First-principles data

r²SCAN+rVV10 gives a Si adatom on Ag(110) (remark: not checked against measurements) an adatom adsorption energy, E_ads = E(slab+atom) − E(slab) − E(atom) of -4.271 eV.

rev-vdW-DF2 predicts that a single C adatom on bare InAs(110) (remark: not checked against measurements; the adatom is metastable, as it's lower once it enters or rearranges the surface) has an adatom adsorption energy, E_ads = E(slab+atom) − E(slab) − E(atom) of -3.894 eV.

r²SCAN+rVV10 gives a Zr adatom on Al(100) (remark: this method missed its lab check on metal adatoms) an adatom adsorption energy, E_ads = E(slab+atom) − E(slab) − E(atom) of -4.475 eV.

r²SCAN+rVV10 predicts that an adsorbed Ag monomer on Ni(111) stretched biaxially by 1.5% (remark: this method missed its lab check on metal adatoms) has an adatom adsorption energy, E_ads = E(slab+atom) − E(slab) − E(atom) of -2.824 eV.

RPBE predicts that a H adatom on Rh(100) (remark: not checked against measurements) has an adatom adsorption energy, E_ads = E(slab+atom) − E(slab) − E(atom) of -2.666 eV.

rev-vdW-DF2 gives a single Ir adatom on monolayer MoS2 under 3% of biaxial tension (remark: the same calculation in r2SCAN+rVV10 missed its lab check on metal adatoms) an adatom adsorption energy, E_ads = E(slab+atom) − E(slab) − E(atom) of -3.642 eV.

RPBE gives an adsorbed Pt monomer on W(110) stretched biaxially by 3% (remark: the same calculation in r2SCAN+rVV10 missed its lab check on metal adatoms) an adatom adsorption energy, E_ads = E(slab+atom) − E(slab) − E(atom) of -5.982 eV.

r²SCAN+rVV10 predicts that W/Cu(2 ML)/Ru(0001) (single adatom, pseudomorphic film) (remark: this method missed its lab check on metal adatoms; the adatom is metastable, as it's lower once it enters or rearranges the surface; it's partly embedded in the top layer; functionals disagree on its spin; the added element's arrangement is assumed) has an adatom adsorption energy, E_ads = E(slab+atom) − E(slab) − E(atom) of -3.525 eV.

GGA-PBEsol predicts that a Nb adatom on Pd(100) (remark: the same calculation in r2SCAN+rVV10 missed its lab check on metal adatoms; the adatom is metastable, as it's lower once it enters or rearranges the surface) has an adatom adsorption energy, E_ads = E(slab+atom) − E(slab) − E(atom) of -8.129 eV.

rev-vdW-DF2 predicts that a single Ta adatom on bare Ge(100), with buckled dimers (p(2×2)) (remark: the same calculation in r2SCAN+rVV10 missed its lab check on metal adatoms; it lies within the top layers, so is no ordinary adatom) has an adatom adsorption energy, E_ads = E(slab+atom) − E(slab) − E(atom) of -6.523 eV.

GGA-PBEsol gives a lone Bi ad-atom directly on GaN(10-10), with no layer in between (remark: the same calculation in r2SCAN+rVV10 missed its lab check on metal adatoms) an adatom adsorption energy, E_ads = E(slab+atom) − E(slab) − E(atom) of -2.208 eV.

r²SCAN+rVV10 predicts that a single Fe adatom on Pt(100) (remark: this method missed its lab check on metal adatoms) has an adatom adsorption energy, E_ads = E(slab+atom) − E(slab) − E(atom) of -5.677 eV.

r²SCAN+rVV10 predicts that a Ge adatom on Cu(100) (remark: not checked against measurements) has an adatom adsorption energy, E_ads = E(slab+atom) − E(slab) − E(atom) of -4.448 eV.

rev-vdW-DF2 gives a single Zn adatom on monolayer 1T-PtSe2 (remark: the same calculation in r2SCAN+rVV10 missed its lab check on metal adatoms) an adatom adsorption energy, E_ads = E(slab+atom) − E(slab) − E(atom) of -0.190 eV.

rev-vdW-DF2 gives atomic Ir on a single SnS2 sheet (1T polytype, isolated adatom) (remark: the same calculation in r2SCAN+rVV10 missed its lab check on metal adatoms) an adatom adsorption energy, E_ads = E(slab+atom) − E(slab) − E(atom) of -6.170 eV.

r²SCAN+rVV10 gives a single titanium adatom on gold (111) subjected to 3% in-plane biaxial compression (remark: this method missed its lab check on metal adatoms; the adatom is metastable, as it's lower once it enters or rearranges the surface) an adatom adsorption energy, E_ads = E(slab+atom) − E(slab) − E(atom) of -3.781 eV.